Calculated properties

SrNbSbO6 (P312, #149); PBEsol (remark: doubtful: two programs disagree under PBEsol); m_h* (harmonic average over directions): 5.054 m0
SrPd2In (P63/mmc, #194), +1% uniaxial strain along [11-20]; r²SCAN; density of electronic states g(E) within roughly 0.2 eV on either side of the Fermi level: 0.460 states/eV per atom; strain energy per atom: 0.407 meV atom⁻¹; stress along the uniaxial loading direction (positive for tension): 0.745 GPa
CaTaNO2 (P4mm, #99); PBEsol; stiffness matrix element C44: 59.72 GPa; Poisson's ratio from the Hill-averaged bulk and shear moduli: 0.296; longitudinal sound speed in the polycrystalline material: 5.587 km/s; S-wave velocity of the polycrystalline material: 3.007 km/s; elastic Debye temperature θ_D: 424.4 K
CaAl2B2O7 (R32, #155); r²SCAN; volume: 13.1 A^3/atom
LaCoRh (Imma, #74), on the lattice of LaIrRh; HISS; density of electronic states g(E) within roughly 0.2 eV on either side of the Fermi level: 0.519 states/eV per atom; spin polarisation near the Fermi level: -14.85 %; highest spin moment of any atom: 1.943 Bohr magnetons
As2S3 (diarsenic trisulfide) (Pnma, #62), on the lattice of Sb2S3; LDA; calculated band-gap energy: 0.51 eV; vs lab value: unstrained As2S3 (amorphous): optical gap 2.34 eV (optical absorption)
PbTi2SnO6 (Amm2, #38), +2.4% biaxial strain in the (001) plane; mBEEF (remark: doubtful: it relaxed to a cell whose proportions differ from the given one's by over 8%); volume: 14.1 A^3/atom
SrYAgSe3 (Cmcm, #63); r²SCAN; lowest optical-branch frequency at the BZ center (negative for an imaginary mode): 40.80 cm-1
MnNiCu2 (I4/mmm, #139); PBEsol+DMFT; maximum long-time d-shell magnetic moment in the paramagnetic phase: 3.573 Bohr magnetons; maximum short-time (τ = 0) d-shell moment: 3.710 Bohr magnetons
Ag2Al2Se2TeS (P1, #1), at 2 GPa; HSE06; calculated band-gap energy: 2.38 eV
Ga5NPAs3 (Cm); evGW0@r2SCAN; calculated band-gap energy: 0.83 eV
ordered Sn0.8Ge0.2S (R-3m, #166); MACE-MPA-0 (machine-learned potential); lowest optical-branch frequency at the BZ center (negative for an imaginary mode): -57.34 cm-1
MgInAlSe4 (I-4, #82); r2SCAN+D3(BJ); conduction-band effective mass: 0.23 m0
Pb2CdSe2Te (P-3m1, #164); rSCAN (remark: doubtful); conduction-band effective mass: 0.22 m0
Sn3Se2I2 (C2/m, #12); HSE06; average distance from Se to its 5 nearest neighbors: 2.957 Å
BeCd4Te5 (I-4), at 2 GPa; r2SCAN+D3(BJ); calculated band-gap energy: 1.79 eV